First-principles data

Task: estimate the GGA-PBEsol result for the band of the C-H stretch of CH bonded to two C and Pt (the higher in wavenumber of 2 such; 3 modes per cell) at the reacting site after the step Pt(MeCp)Me3 → Pt(MeCp)Me2* + Me* on (2×2)-O/Ru(0001), 0.25 ML in hcp hollow sites (lateral cell size 1.0 nm²) (remark: such values missed their lab check in r2SCAN+rVV10; the product may have lower forms).
Answer: mean harmonic wavenumber weighted by IR intensity 3147 cm^-1

Q: What does GGA-PBEsol give for the band of the Ga-O stretch of OH bonded to Ga and Mo (one mode per cell) at the reacting site before the step O-H* + O-MoO2Cl* → (O)2MoO2* + HCl (earlier: MoO2Cl2 binds at O-H and loses Cl as HCl) on amorphous InGaZnO4 with 6.9 OH per nm² (1.2 nm² cell) (remark: such values missed their lab check in r2SCAN+rVV10; one small patch, and a learned potential made the glass)?
A: The harmonic frequency ω is 568 cm^-1.

Q: What does r2SCAN+rVV10 give for the band of the bend of CH bonded to two C and Co (the 6th highest in wavenumber of 6 such; 4 modes per cell) at the reacting site after the step CoCp(CO)2 → Co(C5H5)(CO)* + CO* on Ir(111) with no preadsorbed species (lateral cell size 1.0 nm²) (remark: such values missed their lab check in r2SCAN+rVV10; the product may have lower forms)?
A: The mean harmonic wavenumber weighted by IR intensity is 853 cm^-1 and the ω$_{harm}$ (D in place of H) is 672 cm^-1.

Task: estimate the GGA-PBEsol result for the band of the antisymmetric Si-O stretch of O bonded to two Si (one mode per cell) at the reacting site before the step O-H* + O-SiH3* → (O)2SiH2* + H2 (earlier: SiH3(NiPr2) binds at O-H and loses NiPr2 as HNiPr2) on amorphous SiO2 with 4.1 OH per nm² (1.5 nm² cell) (remark: such values missed their lab check in r2SCAN+rVV10; one small patch, and a learned potential made the glass).
Answer: harmonic frequency ω 1028 cm^-1

Q: What does HSE06 at r2SCAN's lattice give for substitutional Si on the Ga site next to an As vacancy in CuAu-type As$_{2}$GaIn (In and Ga in alternate (001) planes (the real alloy is mostly random), charge 0, Cs symmetry, local vibrational mode: the highest of 3)?
A: The harmonic vibrational frequency (64-site supercell, single k-point) is 323 cm^-1.

Task: estimate the rev-vdW-DF2 result for the band of the bend of OH bonded to two Al (the 3rd highest in wavenumber of 3 such; one mode per cell) at the reacting site before the step O-H* + HfBr4 → O-HfBr3* + HBr on hydroxylated (0001) surface of α-Al$_{2}$O$_{3}$ at a bridging OH coverage of 15.3 nm⁻² (lateral cell size 1.4 nm²) (remark: such values missed their lab check in r2SCAN+rVV10; less sure, as it couples to atoms that were held).
Answer: harmonic frequency ω 747 cm^-1

Task: estimate the PBEsol at r2SCAN's lattice result for substitutional Ti on the Al site next to a H interstitial defect in w-AlN (charge -1, Cs symmetry, local vibrational mode: the 3rd highest of 3).
Answer: harmonic frequency ω 1184 cm^-1

Task: estimate the rev-vdW-DF2 result for the band of the rock of CH2 bonded to two C (mixed with the rock of CH3 bonded to C; one mode per cell) at the reacting site after the step N-H* + Ru(EtCp)(dmpd) → N-Ru(EtCp)* + Hdmpd (dmpd = 2,4-dimethylpentadienyl) on β-Si$_{3}$N$_{4}$(0001) surface terminated with 6.0 NH$_{2}$ and 6.0 NH per nm² (lateral cell size 1.5 nm²) (remark: such values missed their lab check in r2SCAN+rVV10; the product may have lower forms).
Answer: harmonic frequency ω 775 cm^-1

Task: estimate the HSE06 at r2SCAN's lattice result for N on P's site next to O on P's site in zinc-blende InP [F-43m] (charge -1, C1 but nearly Cs symmetry, local vibrational mode: the 2nd highest of 5).
Answer: harmonic vibrational frequency (64-site supercell, single k-point) 471 cm^-1

Task: estimate the GGA-PBEsol result for the band of the bend of OH bonded to Hf (one mode per cell) at the reacting site before the step O-H* + O-MoO2Cl* → (O)2MoO2* + HCl (earlier: MoO2Cl2 binds at O-H and loses Cl as HCl) on hydroxylated m-HfO$_{2}$($\bar{1}$11) (2.3 terminal OH and 2.3 μ-OH per nm²) (lateral cell size 1.3 nm²) (remark: such values missed their lab check in r2SCAN+rVV10; other bonds also changed, which the equation doesn't show).
Answer: harmonic frequency ω 680 cm^-1

Q: What does r2SCAN+rVV10 give for a gain peak (mostly the umbrella of CH3 bonded to Al) in the infrared difference spectrum (after less before, reacting groups only, field normal to the surface, 20 cm-1 line width) of the step AlMe3 → AlMe2* + Me* on Mo(110) with no preadsorbed species (lateral cell size 1.1 nm²) (remark: such values missed their lab check in r2SCAN+rVV10; the product may have lower forms)?
A: The harmonic frequency ω is 1180 cm^-1.

Task: estimate the r2SCAN+rVV10 result for the band of the Al-Cl stretch of Cl bonded to Al and Mo (3 modes per cell) at the reacting site after the step MoOCl4 → MoOCl3* + Cl* on Al(111) with no preadsorbed species (lateral cell size 1.1 nm²) (remark: such values missed their lab check in r2SCAN+rVV10; the product may have lower forms).
Answer: mean harmonic wavenumber weighted by IR intensity 323 cm^-1